{"formula": "a-InGaZnO (In:Ga:Zn = 3:2:1)", "case": "In atom (neighbours O at 2.10, 2.16, 2.17, 2.19 and 2.22 Å; nearest metal Zn at 2.94 Å; 4.79 Å from the defect) at an O vacancy (charge +1; the missing O was bonded to 3 In and 1 Ga; nearest metals In at 1.6 Å, Ga at 2.0 Å, In at 2.5 Å, In at 2.7 Å and Zn at 3.3 Å)", "xc": "r²SCAN", "remark": "not checked against measurements; a learned potential made the glass; it may ionize in a larger cell; this method's Ga and In couplings were 30 to 70% too small in two measured radicals; the isotropic part lacks core polarization; this form is never the stable one in HSE06", "a_iso(¹¹⁵In) [MHz]": 291, "principal ¹¹⁵In hyperfine coupling constant of least magnitude [MHz]": 290, "¹¹⁵In A-tensor principal value (middle by absolute value) [MHz]": 291, "largest-magnitude principal value of the ¹¹⁵In hyperfine tensor [MHz]": 292}
{"formula": "gas-phase dissociative ionization e⁻ + SH(OEt) → SH + OEt⁺ (rearranged) + 2 e⁻", "xc": "PBE0-D3(BJ)//ωB97X-D3(BJ)", "remark": "not checked against measurements", "thermochemical threshold at 0 K [eV]": 8.80}
{"formula": "HCl adsorbed on bare Si(100), with buckled dimers (p(2×2))", "case": "coverage 0.85 per nm², reacted: split into Cl (on Si) and H (on Si), 1 Cl-H bond opened", "xc": "r2SCAN+rVV10", "remark": "this method missed its lab check; other products may be lower", "reactive adsorption energy relative to the gas-phase molecule (negative = exothermic) [eV]": -2.93}
{"formula": "CO2* → CO* + O* on Mo(110) at a CO precoverage of 10.7 nm⁻²", "case": "surface cell area 1.12 nm²", "xc": "optB88-vdW//rev-vdW-DF2", "remark": "not checked against measurements", "energy of reaction with all species adsorbed separately [eV]": -0.88}
{"formula": "Nb(110) with 0.8 Cl/nm² on the terrace", "case": "etch step *Nb + *Cl → NbCl(g) (the Nb is an adatom, and takes Cl from the terrace), 1.23 nm² surface cell", "xc": "rev-vdW-DF2//r2SCAN+rVV10", "remark": "not checked against measurements; its electronic state is in doubt; the saddle may be that of another motion", "energy barrier [eV]": 0.41, "reverse activation barrier relative to an intermediate [eV]": 0.27}
{"formula": "clean (-111)-oriented monoclinic HfO2 surface", "case": "C atom (bonded to 2 H and 2 C; one of 2 alike) of intact adsorbed Ru(EtCp)2, adsorption density 0.76 nm⁻²", "xc": "r2SCAN ΔSCF on r2SCAN+rVV10 geometries", "remark": "not checked against measurements", "core-level C 1s binding-energy shift (relative to C bonded to 2 H and 2 C in gaseous Ru(EtCp)2) [eV]": -0.01, "initial-state part of the C 1s shift (relative to C bonded to 2 H and 2 C in gaseous Ru(EtCp)2) [eV]": 0.83, "final-state (screening) part of the C 1s shift (relative to C bonded to 2 H and 2 C in gaseous Ru(EtCp)2) [eV]": -0.84}
{"formula": "adsorbed Al(CH3CH(CH2)CH3)3Br on the Al–Sc-terminated (111) surface of Al3Sc", "xc": "optB88-vdW//rev-vdW-DF2", "remark": "the same calculation in rev-vdW-DF2 missed its lab check", "ΔE_form (ref. Al(s), HBr(g), CH4(g), H2(g)) [eV]": 4.25}
{"formula": "fourth intermediate in the aqueous cleavage of the Si-N bond of Si(NHSiH3)2F-NHSiH3 (a cluster model of silicon nitride) by water (helped by H2PO4⁻)", "case": "3 further explicit waters, etchant at 1 mol/L, associative path; at this point: adduct", "xc": "B3LYP-D4/C-PCM", "internuclear distance of the scissile Si–N bond to the leaving group [Å]": 1.990, "d(Si–O) of the new bond [Å]": 1.696, "new bond–leaving group bond angle [degrees]": 85}
{"formula": "a-InGaZnO (In:Ga:Zn = 1:3:2)", "case": "O atom (neighbours Ga at 1.88 Å (which has 5 O), In at 2.10 Å (5 O), In at 2.18 Å (6 O)), quenched, defect-free, sample ID 3, 1 eV broadening applied, energy calibrant: measured ZnO peak", "xc": "LAK with a full core hole on r2SCAN geometries", "remark": "such values missed their lab check; a learned potential made the glass", "O K-edge absorption threshold (taken at a cross-section of 0.25 Mb) [eV]": 531.76, "O K-edge XAS centroid (528–548 eV) [eV]": 538.39, "photon energy of the 1st of 4 absorption maxima at the oxygen K edge [eV]": 533.5, "O K-edge NEXAFS peak energy (2nd peak out of 4) [eV]": 538.0, "energy of the 3rd of 4 peaks in the O K-edge XAS spectrum [eV]": 540.2, "O K-edge XAS peak position (4th of 4 peaks) [eV]": 545.5}
{"formula": "tetragonal (P42/nmc) HfO2:Er with Er at a cation-site fraction of 6.25% and compensating V_O at an O-site fraction of 1.56%", "case": "epitaxially strained to the (111) plane of the polar phase at 0% biaxial strain, in its own lowest-energy orientation, single Hf30Er2O63 SQS", "xc": "LDA", "remark": "not checked against measurements; the tetragonal cell is distorted, and is tetragonal only on average; 4f levels left out", "calculated E_gap (counting any defect levels) [eV]": 4.34}
{"formula": "gaseous SiH3(OPh)", "case": "name: (phenoxy)silane", "xc": "ωB97M-V//ωB97X-D3(BJ)", "remark": "not checked against measurements", "first vertical ionization energy [eV]": 8.59, "adiabatic IP [eV]": 8.20}
{"formula": "a-InGaZnO (In:Ga:Zn = 3:1:1)", "case": "O atom (of a hydroxyl; neighbours In at 2.14 Å (which has 6 O), In at 2.34 Å (6 O), In at 2.43 Å (5 O); H at 0.969 Å; 0.97 Å from the defect) at interstitial H (charge +1; as a hydroxyl; nearest metals In at 2.5 Å, In at 2.8 Å, In at 2.9 Å, In at 3.1 Å and In at 3.1 Å)", "xc": "HSE06 on r2SCAN geometries", "remark": "such values missed their lab check; a learned potential made the glass", "C_Q(¹⁷O) [MHz]": -5.82, "ηQ": 0.80}
{"formula": "gas-phase reaction ZrBr3 → ZrBr2 + Br", "xc": "CCSD(T)//PBE0-D3(BJ)", "remark": "not checked against measurements; a ground state's spin is unsure", "reaction enthalpy at 298 K [kJ/mol]": 445.3}
{"formula": "the gas-phase ligand exchange CrO2Cl2 + Zn(C2H5)2 → CrO2(C2H5)Cl + Zn(C2H5)Cl", "xc": "ωB97X-D3(BJ)", "molar activation entropy from infinitely separated reactants along the singlet reaction path at 1 bar and 298 K [J/(mol K)]": -184.9, "zero-point energy correction to the activation enthalpy from separated reactants (singlet pathway) [kJ/mol]": 2.3}
{"formula": "bare Ge(100), with buckled dimers (p(2×2))", "case": "reaction SiH4 → SiH3* + H*, 1.28 nm² cell", "xc": "r2SCAN+rVV10", "remark": "not checked against measurements", "reaction energy before product desorption, relative to the separated reactants [eV]": -1.55}
{"formula": "amorphous Si3N4 with 4.3 NH2 and 4.3 NH per nm²", "case": "reaction C3H4F3S* → C3H3F3 + S* + H* at a full inhibitor layer of CF3C2H4SH (bound by CF3C2H4SH + NH2* → C3H4SF3* + NH3; 3.4 per nm²), 1.16 nm² cell", "xc": "r2SCAN+rVV10", "remark": "its edge-sharing tetrahedra may be unusually reactive; one patch of a glass that a learned potential made; the slab has a lower form", "interatomic distance across the newly formed H–N bond in the relaxed product [Å]": 1.02}
{"formula": "the gas-phase dissociative ionization e⁻ + Sr(allyl) → Sr⁺ + allyl + 2 e⁻", "xc": "B2GP-PLYP-D3(BJ)//ωB97X-D3(BJ)", "remark": "not checked against measurements", "thermochemical threshold at 0 K [eV]": 7.21}
{"formula": "gas-phase dissociative ionization e⁻ + AlEt → Al + C2H5⁺ + 2 e⁻", "xc": "ωB97M-V//ωB97X-D3(BJ)", "remark": "not checked against measurements", "thermochemical threshold at 0 K [eV]": 10.81}
{"formula": "amorphous SiO2 with 4.1 OH per nm²", "case": "reaction O-H* + HfCp(NMe2)3 → O-Hf(C5H5)(NMe2)2* + HNMe2 (HfCp(NMe2)3 = (cyclopentadienyl)tris(dimethylamido)hafnium) at a full inhibitor layer of (dimethylamino)trimethylsilane (bound by SiMe3(NMe2) + H* → SiC3H9* + C2H7N; 2.8 per nm²), less one molecule per cell,, 1.45 nm² cell, gas at 10 Pa", "xc": "transition-state theory on rev-vdW-DF2//r2SCAN+rVV10", "remark": "not checked against measurements; one patch of a glass that a learned potential made; the slab has a lower form; with estimated vibrations", "Arrhenius Ea of the reaction from the adsorbed state at 250 °C [eV]": 0.20, "log10 of the forward rate constant from the adsorbed state (s⁻¹) at 250 °C": 9.5, "base-10 logarithm of the reverse rate coefficient in s⁻¹ at 250 °C": 12.2, "log10 of the reactive uptake coefficient at 250 °C": -4.0}
{"formula": "the gas-phase dissociation GeH2(NH2) → GeH2 + NH2", "xc": "B2GP-PLYP-D3(BJ)//ωB97X-D3(BJ)", "remark": "not checked against measurements", "bond dissociation energy at 0 K [eV]": 2.57}
{"formula": "rutile TiO2 with 1 Dy for Ti and 1 Ta for Ti in 8 formula units", "case": "lowest arrangement found, stress-free, space group Cm", "xc": "HSE06 on r2SCAN+rVV10 geometries", "remark": "not checked against measurements; 4f levels left out", "calculated E_gap [eV]": 3.61}
{"formula": "Cl on O's site in amorphous In-Ga oxide (In:Ga = 2:1)", "case": "at an O site originally bonded to Ga at 1.86 Å, Ga at 1.94 Å, In at 2.26 Å", "xc": "DD-PBE0", "remark": "a learned potential made the glass; not checked against measurements; one site in one model", "reaction energy for filling the oxygen vacancy with ½Cl2 (charge state 0 → +1, Fermi level at the CBM, negative if favorable) [eV]": -2.33, "reaction energy for filling the oxygen vacancy with ½Cl2 (charge state +2 → +1, Fermi level at the CBM, negative if favorable) [eV]": -1.35}
{"formula": "reaction cyclo[C(C)CCHCHCH]* → cyclo[CCCHCHCH]* + C* on Al/Ni-terminated NiAl(110)", "xc": "harmonic transition-state theory on RPBE//rev-vdW-DF2", "log₁₀ of the forward rate constant kf (s⁻¹) at 200 °C": 4.5, "log₁₀ of the forward rate constant kf (s⁻¹) at 300 °C": 6.0, "log₁₀ of the forward rate constant kf (s⁻¹) at 400 °C": 7.1, "log10 kb (s⁻¹ per site, unit coverages) at 300 °C": 6.3}
{"formula": "one W atom on free-standing pristine monolayer h-BN, at 2% biaxial tension", "xc": "rev-vdW-DF2 on r2SCAN+rVV10 geometries", "remark": "not checked against measurements; the top is a crossing of two electronic states; assumes that the spin changes freely", "out-of-plane migration barrier through the layer from the landing site [eV]": 3.51}